Within HSE06 + spin-orbit coupling, the AlxGa1−xN (x = 0.8125)/InxGa1−xN (x = 0.1875) interface, strained to GaN (0001) is found to have a conduction band step from Al0.8125Ga0.1875N to In0.1875Ga0.8125N of -1.570 eV, a computed Eg(Al0.8125Ga0.1875N) of 4.669 eV and a computed Eg(In0.1875Ga0.8125N) of 2.385 eV.
Within r2SCAN with HSE06 band edges, the Zr3Pt–HfO2 interface (remark: a learned potential made the glass; doubtful) is found to have a Schottky barrier height for holes of 4.395 eV.
Within r2SCAN+rVV10 with HSE06 band edges, InGaAs2(100) [zincblende (110)] grown on MgTi2O5(001) is found to have a valence band step from MgTi2O5 to InGaAs2 of 2.80 eV and a conduction band step from MgTi2O5 to InGaAs2 of -1.09 eV.
Within r2SCAN, Hf in place of Si at the interface of SiO2 on Si(001), graded model (1.69×10¹⁴ per cm²) (remark: a nearly equal site gives another shift; energies inside the oxide are probably several eV too high; an idealized interface; this method failed its lab check) is found to have a relative energy when substituting for Si in the bulk-like region of Si (main interface site = 0) of 3.68 eV, a substitutional dopant energy in the sixth silicon atomic layer from the interface, referenced to the primary interface site of 3.66 eV, an energy difference ΔE (substitutional site in the 3rd Si atomic plane minus main interfacial site) of 3.33 eV, an energy difference ΔE for Si-site substitution in the first Si atomic layer, measured from the main interface site of 0.25 eV, a substitutional site energy on the Si site at the interface, relative to the main interface site of 0.00 eV and a relative energy (Si site in bulk-like SiO2 vs. main interface site) of 0.31 eV.